{"formula": "ZrSnSe4", "sg": "Cmmm, no. 65", "case": "under 3 GPa pressure", "xc": "DFT (PBEsol)", "density of states within about 0.2 eV of the Fermi level [states/eV per atom]": 0.174}
{"formula": "AuInSn3", "sg": "Cc, no. 9", "case": "(100) in-plane biaxial strain of +1%", "xc": "DFT (r2SCAN)", "density of states within about 0.2 eV of the Fermi level [states/eV per atom]": 0.420}
{"formula": "Mo2NbCN2", "sg": "P3m1, no. 156", "xc": "DFT (PBE)", "density of states within about 0.2 eV of the Fermi level [states/eV per atom]": 0.340, "Drude plasma energy (mean over directions) [eV]": 3.878, "Drude plasma energy (in the basal plane) [eV]": 4.210, "Drude plasma energy (along c) [eV]": 3.109, "resistivity times mean free path, ρλ (mean over directions) [10⁻¹⁶ Ω m²]": 13.65, "resistivity times mean free path, ρλ (in the basal plane) [10⁻¹⁶ Ω m²]": 12.27}
{"formula": "Zr2PtAg", "sg": "P4/mmm", "case": "on the lattice of Zr2PtCu", "xc": "DFT (r2SCAN)", "density of states within about 0.2 eV of the Fermi level [states/eV per atom]": 0.902, "mean Fermi velocity [10⁵ m/s]": 4.325}
{"formula": "rutile-type TaO2", "case": "under 6 GPa pressure", "xc": "LDA (VWN)", "density of states within about 0.2 eV of the Fermi level [states/eV per atom]": 0.386}
{"formula": "AuAgPb3", "sg": "C2, no. 5", "case": "uniaxial [001] strain of -4.5%", "xc": "DFT (LDA)", "density of states within about 0.2 eV of the Fermi level [states/eV per atom]": 0.411}
{"formula": "MnFe2", "sg": "Cmmm, no. 65", "case": "(001) in-plane biaxial strain of +0.5%", "xc": "revPBE", "density of states within about 0.2 eV of the Fermi level [states/eV per atom]": 1.077, "spin polarisation near the Fermi level [%]": 52.97, "largest spin moment on one atom [μB]": 2.337}
{"formula": "NiAl7", "sg": "C2/m, no. 12", "case": "-2.25% equibiaxial strain in (001), other strain components zero", "xc": "DFT (PBE)", "remark": "doubtful: the k-mesh, or the interpolation on it, may be too coarse", "density of states within about 0.2 eV of the Fermi level [states/eV per atom]": 0.387}
{"formula": "Fe4Pt3Pd", "sg": "Cmmm, no. 65", "case": "(010) in-plane biaxial strain of -0.5%", "xc": "DFT (PBE)", "density of states within about 0.2 eV of the Fermi level [states/eV per atom]": 0.663, "spin polarisation near the Fermi level [%]": -46.01, "largest spin moment on one atom [μB]": 2.936, "energy relative to the unstrained cell [meV/atom]": 1.003, "mean in-plane stress, positive in tension [GPa]": -2.026}
{"formula": "ordered Zr0.5Ti0.5Si2", "sg": "Amm2, no. 38", "case": "+2.4% equibiaxial strain in (001), other strain components zero", "xc": "DFT (LDA)", "density of states within about 0.2 eV of the Fermi level [states/eV per atom]": 0.265}
{"formula": "PbSiSb2", "sg": "R3m, no. 160", "xc": "DFT (PBEsol)", "density of states within about 0.2 eV of the Fermi level [states/eV per atom]": 0.417, "mean Fermi velocity [10⁵ m/s]": 6.377}
{"formula": "NiFe", "sg": "Pm-3m, no. 221", "lab value": "Fe0.5Ni0.5 (alloy, Fm-3m): ordered moment 2.6 μB (for Fe, neutron diffraction and magnetometry)", "xc": "PW91", "density of states within about 0.2 eV of the Fermi level [states/eV per atom]": 1.553, "mean Fermi velocity [10⁵ m/s]": 2.507, "spin polarisation near the Fermi level [%]": -80.89, "largest spin moment on one atom [μB]": 2.808}